Simulation summary

Calculations on a two-dimensional structure of GeSb₂Se₂Te₂ in R3m (1-layer slab) with AM05 (remark: doubtful) yield an EA of 5.0 eV.

With DFT-PBE, we obtain for the (111) surface of L12 MnNi₃ in Pm3̄m (thickness t = 8.1 Å) (remark: doubtful: it includes the strain energy of another functional's geometry) a specific surface energy of 2.0 J/m2.

Calculations on Li₂GaAlO₄ in C2/m with DFT-PBEsol yield a calculated band gap Eg of 4.8 eV.

With GFN1-xTB (tight binding), we obtain for GaAl5As6 in Pmm2 a cell volume per atom of 22 Å³ per atom.

With DFT (r2SCAN), we obtain for a Zr substitutional in bcc Li (sublattice concentration 1/54) a substitution energy E_sub of 2.0 eV.

Calculations on BaCaTi₂O₆ in P4mm with DFT (r2SCAN) yield a calculated band gap Eg of 2.2 eV.

With DFT-PBEsol, we obtain for YScSiO₅ in C2 a heat of formation of -3.4 eV/atom.

Calculations on neutral antisite Nb on the W sublattice (next to 4 Nb and 4 W) in NbW₄ in I4/mmm (25-atom cell, W-rich growth conditions) with DFT-PBEsol yield a formation energy E_f of 0.2 eV.

With DFT-PBEsol, we obtain for the (112̄0) surface of Mg₂STe in P3m1 (thickness t = 10.7 Å) an EA of 3.3 eV.

Calculations on a two-dimensional structure of HfSn₃S₄Se₄ with DFT-PBEsol yield a hole effective mass mh* harmonically averaged over directions of 0.410 m_e and a mixing energy relative to isostructural HfSSe and SnSSe sheets of 41.15 meV/atom.

With r2SCAN+D3(BJ), we obtain for a two-dimensional structure of Hf₂ZrTiN₄Br₄ in Fmm2 (thickness of 2 layers) a calculated smallest valence-to-conduction band gap at the same k-point of 1.488 eV.

With HSE06@PBE, we obtain for InAlN₂ in P3m1 a calculated band gap Eg of 1.9 eV. Measurements on Al0.5In0.5N (alloy, wurtzite, P63mc) find an optical gap of 2.56 eV (film, sputtered on sapphire, degenerate n-type 10^20-10^21 cm-3, Burstein-Moss shifted).